According to DFT-r2SCAN, MgTeO4 (I-4) has a formation energy of -1.52 eV/atom. At the DFT-HSE06 level, hafnium zirconium indium carbide (Hf2ZrInC) (P4/mmm) shows a formation energy of -0.58 eV/atom. According to PET-OMat-S (machine-learned potential), Mo3Ni intermetallic (Pm-3n) has a formation energy of 0.03 eV/atom. At the DFT-PBEsol level, Ti2Zn2Sn (Cmmm) shows a formation energy of -0.27 eV/atom. At the DFT (LDA) level, Na2LiRhH6 (P-3m1) shows a formation energy of -0.49 eV/atom. At the DFT-PBEsol level, sodium cadmium antimonide (NaCdSb) (P6_3/mmc) shows a formation energy of -0.25 eV/atom. According to DFT-r2SCAN, Be2Hg2SSe3 (P3m1) has a formation energy of -0.50 eV/atom. At the r²SCAN-L level, Hg3Se2Te (P3m1) shows a formation energy of -0.14 eV/atom. At the revTPSS level, CuPSe (Pmn2_1) (remark: doubtful: it includes the strain energy of another functional's geometry) shows a formation energy of 0.04 eV/atom. At the DFT-r2SCAN level, LaLu3S4F4 (Imm2) shows a formation energy of -3.21 eV/atom. According to DFT-HSE06, MgHg2SSe2 (Immm) has a formation energy of -0.49 eV/atom. At the DFT-PBEsol level, RhPtNi2Cu4 intermetallic (Fmm2) shows a formation energy of 0.01 eV/atom. According to rev-vdW-DF2, Ti2TaNbRu4 (P4/mmm) has a formation energy of -0.50 eV/atom. At the PET-OMAD-S+D3(BJ) (machine-learned potential) level, SrSeS (Cmcm) shows a formation energy of -1.44 eV/atom. According to DFT-r2SCAN, MgScHf (P3m1) has a formation energy of 0.03 eV/atom. According to DFT (LDA), Ni3Al2Bi intermetallic (P-6m2) (remark: doubtful: it includes the strain energy of another functional's geometry) has a formation energy of -0.29 eV/atom.